Crystal; Symmetry; Case; Method; Remark; Result
Ti2AlC MAX phase; -; single-crystalline, (11-20) top surface, in-plane current with I ⟂ [1-100], specularity parameter p = 0 at all surfaces; r2SCAN + a Boltzmann size-effect model; "not checked against measurements; its bulk resistivity comes from a calculation that missed its lab check"; "square-wire resistivity at 295 K (5 nm wide) 84.0 μΩ cm; square-wire resistivity at 295 K (10 nm wide) 61.7 μΩ cm; square-wire resistivity at 295 K (20 nm wide) 48.1 μΩ cm"
Si–O bond cleavage in Si(OSiH3)2(OH)-OSiH3 (SiO2 cluster model) by HF with acetic acid in aqueous solution; -; 3 extra explicit H2O, [preassociated etchant] = 1 M, associative mechanism; LC-ωPBE-D3(BJ)/SMD//B3LYP-D4; this method missed its lab check; "Gibbs energy barrier at 25 °C (largest rise from the reactants or any minimum reached first) 55.3 kJ/mol; log10 of the Eyring rate per bond in s⁻¹ (25 °C, 1 mol/L of preassociated etchant) 3.1"
β-Si3N4; P63/m; Ge on Si's site next to a vacancy of Si, charge -1, spin 1/2, about C1 symmetry, nucleus: N with 3 Si at 1.73 to 1.75 Å, 2.84 Å from the atom with the most spin; r2SCAN on HSE06 geometries; -; "quadrupole coupling eQVzz/h of ¹⁴N -1.88 MHz; net spin on the atom (in its Voronoi cell) 0.025 electrons"
bare TiN(100); -; diethyl disulfide adsorbed, 1.16 nm² cell; r2SCAN+rVV10; -; "shortest distance from the molecule's S to the surface's Ti 2.62 Å; net Bader charge of the adsorbed molecule -0.09 e"
a-TiO2 with a surface OH coverage of 4.1 per nm²; -; "reaction O-H* + Ru(EtCp)2 → O-Ru(EtCp)* + EtCpH (Ru(EtCp)2 = bis(ethylcyclopentadienyl)ruthenium) at a full inhibitor layer of butanethiol (bound by BuSH + OH* → C4H9S* + H2O; 2.7 per nm²), surface cell area 1.46 nm²"; HSE06-D3(BJ)//r2SCAN+rVV10; "not checked against measurements; one patch of a glass that a learned potential made; the separated products may be too high"; reaction energy (from the separated reactants to the separated products) 1.99 eV
an interstitial O2 molecule in amorphous In-Ga oxide (In:Ga = 1:5); -; charge -2, as a peroxide ion, with O bonded to Ga at 2.00 Å, In at 2.23 Å, and O bonded to Ga at 1.97 Å; r2SCAN; a learned potential made the glass; "O-O bond length 1.475 Å; highest harmonic wavenumber of the defect's atoms, with the host held 875 cm-1; mean Bader charge of that O -0.70 e"
single molybdenum atom substituted into the rhodium lattice 3.7 Å beneath the (100) face; -; -; BEEF-vdW on rescaled rev-vdW-DF2 geometries; the same calculation in rev-vdW-DF2 missed its lab check on pure metals; substitution energy (Mo taken from solid Mo, Rh returned to solid Rh) -0.77 eV
gas-phase dissociative ionization e⁻ + RuCpEt(CO)2 → RuCpEt(CO)⁺ + CO + 2 e⁻; -; -; B2GP-PLYP-D3(BJ)//ωB97X-D3(BJ); not checked against measurements; thermochemical threshold energy at 0 K 8.85 eV
extra H atom at an interstitial site near the amorphous Al2O3/amorphous SiO2 interface; -; host a-SiO2, depth from interface 2: 0.3 Å, bonded neighbors: 1 O at q = +1, 1 Al at q = -1; HISS; "one site in one model; a metastable level in HSE06; a lower state of another sort isn't counted; the H stays a proton, with its electrons on the stack's own atoms; its depth differs with its charge; the same calculation in HSE06 missed its lab check"; "transition level above valence band of amorphous Al2O3 (+1/0) 6.00 eV; transition level above valence band of amorphous Al2O3 (0/-1) 3.15 eV"
gaseous OsOCl⁻; -; singlet, anion of: chlorooxoosmium; PBE0-D3(BJ)//ωB97X-D3(BJ); -; "electronic energy of the triplet relative to the singlet 0.22 eV; electronic energy of the quintet relative to the singlet 0.51 eV"
gaseous WCp(CO)(NO)⁺; -; doublet, cation of: carbonyl(cyclopentadienyl)(nitrosyl)tungsten; r2SCAN-D4//ωB97X-D3(BJ); -; electronic energy of the quartet relative to the doublet 0.42 eV
hydroxylated α-Al2O3(0001) surface (15.3 bridging OH nm⁻²); -; reaction O-H* + WCl5 → O-WCl4* + HCl (first ligand exchange), 1.37 nm² supercell; r2SCAN+rVV10; "this method missed its lab check on barriers; the saddle covers only part of the step"; "activation barrier (from the adsorbed state) 0.16 eV; transition-state energy (relative to the separated reactants) -1.35 eV; overall barrier (largest rise from any state to a later one, desorption included) 0.89 eV"
the gas-phase dissociative electron attachment e⁻ + Si(vinyl) → Si + C2H3⁻; -; -; B2GP-PLYP-D3(BJ)//ωB97X-D3(BJ); not checked against measurements; thermochemical threshold energy at 0 K 2.81 eV
bare Si0.5Ge0.5(100), with buckled dimers (p(2×2)); -; recoil ejection of Ge from the surface, kick along the outward normal to the Ge atom, which has 2 Ge-Ge and 1 Ge-Si bonds to the surface and is outermost, 1.22 nm² cell at 0 K, one trajectory after a recoil of 7.518 eV; r2SCAN molecular dynamics; -; "rise of the Ge (at 13.26 fs) 0.58 Å; rise of the Ge (at 24.39 fs) 1.03 Å; rise of the Ge (at 39.78 fs) 1.56 Å; rise of the Ge (at 58.18 fs) 2.08 Å; rise of the Ge (at 75.94 fs) 2.52 Å; rise of the Ge (at 99.55 fs) 3.01 Å"
GaN(0001), with OH on three in four of the top Ga atoms and H2O on the rest; -; reaction OH* + BuSH → SBu* + H2O (BuSH = butanethiol), 1.05 nm² cell; HSE06-D3(BJ)//r2SCAN+rVV10; "not checked against measurements; other bonds change too; the polar slab has an unscreened field; the slab has a lower form"; "reaction energy (from the separated reactants to the adsorbed products) -0.76 eV; reaction energy (from the separated reactants to the separated products) -0.26 eV; desorption energy of the gaseous product 0.51 eV"
gas-phase reaction Ru(CO)3(tBu-dad) → Ru(CO)2(tBu-dad) + CO; -; tBu-dad: 1,4-di-tert-butyl-1,4-diazabutadiene; ωB97M-V//PBE0-D3(BJ); "this method missed its lab check; the functionals disagree widely; a ground state's spin is unsure"; "bond dissociation enthalpy at 298 K 119.5 kJ/mol; Gibbs energy of reaction at 298 K and 1 bar 70 kJ/mol; Gibbs energy of reaction at 500 K and 1 bar 35 kJ/mol; Gibbs energy of reaction at 700 K and 1 bar 1 kJ/mol"
H-Si(111) surface with each top Si atom singly terminated; -; etch step (*Si)3Si• + Cl2(g) → (*Si)3SiCl + Cl(g) (the dangling bond taking Cl from Cl2), cell area 1.15 nm²; rev-vdW-DF2//r2SCAN+rVV10; "not checked against measurements; other bonds change too"; desorption energy of the gaseous product 1.60 eV
Co on the Si site at the Σ11 (113)[1-10] symmetric tilt grain boundary of fluorite-structured CoSi2; -; with 1.07 solute atoms per square nanometre; PBEsol + Landauer transport; "the same calculation in r2SCAN missed its lab check on pure metals' clean boundaries; what a magnetic solute adds depends strongly on the functional; the functionals differ on the solute's moment; may not be converged; its magnetic state is unsure"; "specific resistance of one spin channel alone (spin up) 3.26 fΩ m²; specific resistance of one spin channel alone (spin down) 3.26 fΩ m²"
amorphous gallium zinc oxide with an atomic Ga:Zn ratio of 1:5; -; "O atom (bonded to 1 Ga and 3 Zn; 2.84 Å from the defect) at an O vacancy holding two H (charge 0; as two H on metals; the missing O was bonded to 2 Ga and 1 Zn; nearest metals Ga at 1.7 Å, Zn at 1.9 Å, Ga at 2.9 Å, Zn at 3.4 Å and Zn at 3.6 Å)"; HSE06 on r2SCAN geometries; "such values missed their lab check; a learned potential made the glass; includes a lasting rearrangement of the glass"; quadrupole coupling C_Q of ¹⁷O 2.86 MHz
amorphous indium zinc oxide with an atomic In:Zn ratio of 1:2; -; "In atom (neighbours O at 2.08, 2.09, 2.11, 2.17 and 2.20 Å; nearest metal Zn at 3.05 Å; 4.82 Å from the defect) at an O vacancy (charge +1; the missing O was bonded to 2 In and 2 Zn; nearest metals In at 2.0 Å, Zn at 2.3 Å, Zn at 2.5 Å, In at 2.7 Å and Zn at 3.2 Å)"; LAK on r2SCAN geometries; "a learned potential made the glass; it may ionize in a larger cell; this form is never the stable one in HSE06"; "net s spin on the atom (in its PAW sphere) 0.001 electrons; net p spin on the atom (in its PAW sphere) 0.001 electrons; net d spin on the atom (in its PAW sphere) 0.001 electrons"
Ta; Im-3m; free-standing 0.57 nm diameter [111] nanowire, 4 atoms per repeat, 300 K, current along the wire; PBEsol on rescaled r2SCAN geometries; "not checked against measurements; partly reconstructed from the ideal cut"; "ballistic conductance (Fermi level shifted by -0.2 eV) 5.73 G₀; ballistic conductance (Fermi level shifted by -0.1 eV) 5.11 G₀; ballistic conductance (Fermi level shifted by +0.1 eV) 5.45 G₀; ballistic conductance (Fermi level shifted by +0.2 eV) 4.62 G₀"
amorphous MoO3 with 4.1 OH per nm² (a model of molybdenum's native oxide); -; inhibitor layer of butanethiol (bound by BuSH + OH* → C4H9S* + H2O), 1.46 nm² cell; r2SCAN+rVV10; "this method missed its lab check on layers' densities and losses; one patch of a glass that a learned potential made; the full layer is unfavourable at 200 °C and 100 Pa; this layer may not form"; reaction energy per added molecule (from 3.4 to 4.1 per nm²) 0.26 eV
Ca/Zr co-doped zinc-blende GaN (8.33% Ca and 8.33% Zr, as fractions of cation sites); -; unstressed, disorder represented by a single Ga40Ca4Zr4N48 quasirandom cell; PBEsol; not checked against measurements; energy relative to the wurtzite phase 28.2 meV per formula unit
the gas-phase reaction Pt(MeCp)Me3 + H2O → Pt(MeCp)Me2(OH) + CH4; -; -; CCSD(T)//PBE0-D3(BJ); not checked against measurements; reaction enthalpy at 298 K 34.4 kJ/mol
amorphous In-Ga-Zn oxide (In:Ga:Zn = 4:2:3); -; "O atom (bonded to 1 In, 1 Ga and 1 Zn; 3.36 Å from the defect) at an O vacancy holding one H (charge +1; as H on metal; the missing O was bonded to 2 In and 2 Zn; nearest metals In at 2.0 Å, Zn at 2.2 Å, In at 2.3 Å, Zn at 2.6 Å and In at 3.4 Å)"; r2SCAN; "not checked against measurements; a learned potential made the glass; without the cell's charged background, about 0.2 eV higher per unit of positive charge; with the core hole its sign may differ"; "initial-state O 1s binding-energy shift (relative to its element's mean in the defect-free film) -0.28 eV; initial-state O 1s binding-energy shift (relative to the same atom without the defect) 0.11 eV"
elementary step MoF5* + SiH3* → MoF4* + SiH3F* on Si-terminated Mo3Si(110); -; -; harmonic transition-state theory on optB88-vdW//rev-vdW-DF2; "the same calculation in rev-vdW-DF2 missed its lab check on barriers; a bond is so stretched that an adsorbate may be little more than its pieces"; log10 of the backward rate constant in s⁻¹ (300 °C, per site at unit coverages) -1.2
the reaction Al(CH3)3* + TiBr4* → Al(CH3)3Br* + TiBr3* on Al-terminated Al3Ti(110); -; -; optB88-vdW//rev-vdW-DF2; "this method puts whole depositions too far uphill; the program warned about an electronic state"; reaction energy (each species adsorbed separately) 0.34 eV
W(110) without adsorbates; -; one impact of a neutral 25 eV Ar atom, incidence: normal, impact parameters: 1.57 Å and 1.69 Å (two first-layer W atoms), slab temperature: 0 K, depth origin: topmost host atom, positive downward; r2SCAN molecular dynamics; one trajectory, not a mean; "kinetic energy of the projectile (at 1.2 fs) 25.01 eV; kinetic energy of the projectile (at 7.1 fs) 24.93 eV; kinetic energy of the projectile (at 13 fs) 24.49 eV; kinetic energy of the projectile (at 19.1 fs) 23.16 eV; kinetic energy of the projectile (at 25.4 fs) 19.34 eV; kinetic energy of the projectile (at 33 fs) 8.43 eV"
orthorhombic hafnium disilicide; #63; Si self-interstitial; r2SCAN; not checked against measurements; "migration volume (along a) 3.4 Å³; Vineyard attempt frequency (along a) 3.3 THz; magnitude of the saddle's imaginary frequency (along a) 4.1 THz"
Cu-substituted ScSi(010) (Sc-terminated, one Sc → Cu, site depth 2.6 Å); -; axes c < a < b; RPBE on rescaled rev-vdW-DF2 geometries; the same calculation in rev-vdW-DF2 missed its lab check on pure metals; substitution energy (Cu taken from solid Cu, Sc returned to solid Sc) 2.46 eV
In-Ga-Zn oxide (amorphous, 5:1:6 metal atomic ratio); -; "O atom (bonded to 1 In and 3 Zn; to 1 In and 2 Zn without the defect; 3.98 Å from the defect) at interstitial H (charge -1; as a hydroxyl; nearest metals Zn at 2.4 Å, Zn at 2.5 Å, In at 2.5 Å, Zn at 2.5 Å and In at 2.9 Å)"; r2SCAN; "not checked against measurements; a learned potential made the glass; metals trap two of the electrons, and in HSE06 such forms are almost never as stable as charge +1; includes a lasting rearrangement of the glass; without the cell's charged background, about 0.2 eV higher per unit of positive charge; with the core hole its sign may differ"; "initial-state O 1s binding-energy shift (relative to its element's mean in the defect-free film) -0.34 eV; initial-state O 1s binding-energy shift (relative to the same atom without the defect) -0.10 eV"
Mo at the coincidence interface of Ru(0001) with N-terminated TiN(111); -; substituting for Ru 0.8 Å from the interface plane, one solute atom per 1.01 nm², matched at 16:13 surface cells, rotated by 13.9°, TiN strained by 0.3% and 0.3%; r2SCAN; "not checked against measurements; an idealized interface, with no sites tried inside the TiN"; segregation energy from a substitutional site in bulk Ru (negative if bound) -1.00 eV